Task: estimate the PET-OMat-S (machine-learned potential) result for CdHfRb<sub>2</sub>Se<sub>4</sub> (P-6m2).
Answer: second-order elastic constant C<sub>11</sub> 36.58 GPa, second-order elastic constant C<sub>12</sub> 36.82 GPa, second-order elastic constant C<sub>13</sub> 7.09 GPa, second-order elastic constant C<sub>33</sub> 14.77 GPa and second-order elastic constant C<sub>44</sub> 6.68 GPa

Task: estimate the vdW-DF-C09 result for Al<sub>3</sub>Cu<sub>2</sub>Ni (Fmm2).
Answer: volume 13.5 Å³ per atom

Q: What does PET-OMat-S (machine-learned potential) give for ilmenite-type MnGeO3 (R-3) (-1% uniaxial strain along [0001])?
A: The elastic strain energy is 0.675 meV atom⁻¹ and the uniaxial normal stress (compression negative) is -1.965 GPa.

Q: What does LDA give for SnGe (F-43m) (remark: doubtful)?
A: The electronic density of states near the Fermi level (within about 0.2 eV) is 0.057 states/eV per atom.